Simulation summary

chalcopyrite MgSnP₂ by DFT-HSE06 → net magnetic moment μ 0.0 Bohr magnetons per atom
LiMnCl₃ [R3̄, no. 148] by DFT-r2SCAN → net magnetic moment μ 0.0 Bohr magnetons per atom
Zr₅AlPb₃ [P6₃/mcm, no. 193] by DFT-r2SCAN → net magnetic moment μ 0.0 Bohr magnetons per atom
PtZn₃ [I4/mmm, no. 139] by DFT-r2SCAN → net magnetic moment μ 0.0 Bohr magnetons per atom